Simulation summary

Crystal & Case & Functional & Remark & Result \\
\hline
zinc-blende Si$_{0.5}$Ge$_{0.5}$ & P$_\text{Si}$–H$_\text{i}$ pair, an ordered alloy, charge +1, spin 1/2, about C3v symmetry, nucleus: Si with 4 Ge at 2.36 to 2.40 Å, 2.36 Å from the atom with the most spin, mean of 3 alike & PBEsol on HSE06 geometries & this charge is never the stable one & integrated spin magnetization in the atom's Voronoi volume 0.021 electrons \\
the reaction MoH2(EtCp)2(g) + 7 N2H4(g) → Mo(s) + 14 HCN(g) + 17 H2(g) & - & r2SCAN+rVV10//rev-vdW-DF2 & this method missed its lab check, putting depositions too far uphill & ΔE$_{elec}$ of reaction 20.16 eV; ΔG at 200 °C with each gas at 1 bar 0.21 eV; ΔG at 300 °C with each gas at 1 bar -3.01 eV; ΔG at 400 °C with each gas at 1 bar -6.28 eV \\